First-principles data

Calculations on the (10-10) surface of ScZr2Zn6 [P6/mmm] (12.8 Å film) with DFT-PBEsol yield an electronic density of states near the Fermi level (within about 0.2 eV) of 0.983 states/eV per atom. With DFT-PBEsol, we obtain for Ge1 Ir1 Ti1(0 0 1) [Pnma] (14.7 Å film) an electronic density of states near the Fermi level (within about 0.2 eV) of 0.771 states/eV per atom.